Compound  Symmetry  System  Method  Result
rhombohedral ScHf<sub>2</sub>N  R3m  -  RPA@r²SCAN  ΔE<sub>f</sub> -0.87 eV/atom
TaPt7  Fm-3m  -  DFT-PBEsol  near-Fermi-level density of states (DOS, window half-width ≈ 0.2 eV) 0.926 states/eV per atom
monoclinic caesium bismuth telluride  C2/m  +1% (100) biaxial strain  DFT-r2SCAN  directionally averaged hole effective mass (harmonic mean) 0.247 mₑ; ΔE vs. the undeformed cell 1.388 meV atom⁻¹; avg. in-plane stress (+ = tension) 0.563 GPa
CoNiAuAgSn4  Cm  -  optB88-vdW  calculated band gap 0.00 eV